Calculated properties

Task: estimate the RPBE//r2SCAN+rVV10 result for the reaction ZnCl2(PEt3)* + 2 H* (on O) → Zn vacancy holding 2 H + ZnCl2(PEt3)(g) at a top Zn atom (originally bonded to 3 O) on bare wurtzite ZnO(10-10) (1.34 nm² cell) (remark: not checked against measurements; a state may be metastable).
Answer: desorption energy of the etch product 1.09 eV

Q: What does rev-vdW-DF2//r2SCAN+rVV10 give for the reaction Sr(C2H5)* + F* → Sr vacancy + SrF(C2H5)(g) at a top Sr atom (originally bonded to 7 F) on SrF2(111) (1.29 nm² cell) (remark: not checked against measurements)?
A: The desorption energy of the etch product is 5.78 eV.

Q: What does HSE06-D3(BJ)//r2SCAN+rVV10 give for the reaction Ga(acac)* + 2 F* → Ga vacancy + GaF2(acac)(g) at a top Ga atom (originally bonded to 6 F) on GaF3(01-12) at its sixfold site (2.01 nm² cell) (remark: not checked against measurements)?
A: The desorption energy of the etch product is 4.20 eV.

Task: estimate the rev-vdW-DF2//r2SCAN+rVV10 result for the reaction Hf(acac)* + 3 Cl* → Hf vacancy + HfCl3(acac)(g) at a top Hf atom (originally bonded to 4 O and 3 Cl) on Cl-covered monoclinic HfO<sub>2</sub>(-111), 9.2 Cl atoms/nm² (1.31 nm² surface cell) (remark: not checked against measurements; includes the strain of a crowded layer; may include a rearrangement of the surface).
Answer: desorption energy of the etch product 1.80 eV

Q: What does RPBE//r2SCAN+rVV10 give for the reaction Ga(acnac)2* + F* → Ga vacancy + GaF(acnac)2(g) (acnac = 4-iminopent-2-en-2-olate) at a top Ga atom (originally bonded to 3 F and 2 O) on fluorine-passivated β-Ga<sub>2</sub>O<sub>3</sub>(010) with 11.6 fluorine atoms per nm² (1.37 nm² surface cell) (remark: not checked against measurements; a state may be metastable; the surface is metastable, as it has a lower form)?
A: The desorption energy of the etch product is 1.08 eV.

Q: What does ωB97M-V//r2SCAN+rVV10 give for the reaction Zn(CH3)2* → Zn vacancy + Zn(CH3)2(g) at a top Zn atom (originally bonded to 4 Cl) on ZnCl<sub>2</sub>(100) (δ polymorph) (1.82 nm² surface cell) (remark: not checked against measurements; a state may be metastable)?
A: The desorption energy of the etch product is 1.18 eV.

Task: estimate the HSE06-D3(BJ)//r2SCAN+rVV10 result for the reaction CoBr* + Cl* → Co vacancy + CoClBr(g) at a top Co atom (originally bonded to 5 Cl) on CoCl<sub>2</sub>(10-14) (1.49 nm² surface cell) (remark: not checked against measurements).
Answer: desorption energy of the etch product 3.04 eV

Task: estimate the RPBE//r2SCAN+rVV10 result for the reaction La(py)2* + 3 F* → La vacancy + LaF3(py)2(g) (py = pyridine) at a top La atom (originally bonded to 9 F) on LaF<sub>3</sub>(0001) (1.33 nm² surface cell) (remark: not checked against measurements; a state may be metastable).
Answer: desorption energy of the etch product 0.85 eV